| Compound | Symmetry | System | Functional | Result |
|---|---|---|---|---|
| PI5 | P4/nmm | at 4 GPa | rev-vdW-DF2 | volume 33 Å³/atom |
| Co$_3$GeHf$_3$Si$_2$ | No. 174 | - | DFT (r2SCAN) | energy of formation -0.7 eV/atom |
| AgAl$_3$Ni$_2$ | No. 156 | - | MACE-MPA-0 (machine-learned potential) | shear modulus (Hill average) 36.70 GPa; Young's modulus (Hill average) 98.43 GPa; elastic constant C11 138.2 GPa; elastic constant C12 80.84 GPa; elastic constant C13 69.78 GPa; elastic constant C33 226.4 GPa |
| La2CdPtO6 | R-3 | +2.4% uniaxial strain along [1-100], other dimensions held | evGW@r2SCAN | computed smallest direct gap 3.978 eV |
| MgSnZn | No. 194 | - | r2SCAN+SOC | volume 20 Å³/atom |
| Ge$_2$RuSn$_3$Y$_3$ | No. 189 | +1.5% [1-100] uniaxial strain | DFT (r2SCAN) | lattice constant a 7.491 Å; lattice constant c 4.216 Å; density 7.174 g/cm³; mean distance to the nearest neighbour 2.873 Å; shortest distance from Y to its first shell of neighbours 3.027 Å; longest distance from Y to its first shell of neighbours 3.423 Å |
| CrPt$_5$ | No. 123 | -1% (001) biaxial strain | vdW-DF2 | net moment 0.2 μB/atom |
| AlCo$_3$Pb$_2$ | No. 139 | - | DFT (r2SCAN) | net moment 0.4 μB/atom |
| Al$_5$Te$_6$ | No. 12 | fixed In$_5$Te$_6$ cell | DFT (r2SCAN) | density of states within about 0.4 eV of the Fermi level 0.300 states/eV per atom |
| Cu$_4$La$_3$Sn$_4$ | No. 217 | - | DFT (r2SCAN) | energy of formation -0.4 eV/atom |
| Ba4ZrSn2RuO12 | R-3m | - | DFT (r2SCAN) | density 6.478 g/cm³; mean distance to the nearest neighbour 2.190 Å; lattice constant a 5.923 Å; lattice constant c 29.64 Å; mean distance from the Zr site to its 6 nearest neighbours 2.078 Å |
| WSnS2Se2 | R3m | at 3 GPa | DFT-LDA | computed band gap 0.0 eV |
| CrInPd$_6$ | No. 123 | +1.5% [100] uniaxial strain | DFT (PBEsol) | volume 15 Å³/atom |
| AlB$_2$Ni$_2$ | No. 65 | - | DFT-LDA | density of states within about 0.2 eV of the Fermi level 0.238 states/eV per atom |
| NiCo2Pd | P3m1 | - | DFT (r2SCAN) | density of states within about 0.2 eV of the Fermi level 0.795 states/eV per atom; mean Fermi velocity 3.767 10⁵ m/s; spin polarisation near the Fermi level -62.13 %; largest spin moment on one atom 1.998 μB; orbital moment of the most magnetic element 0.092 μB |
| Co$_2$Hf$_3$Si$_5$Zr$_2$ | No. 25 | - | DFT (PBEsol) | density of states within about 0.4 eV of the Fermi level 0.699 states/eV per atom |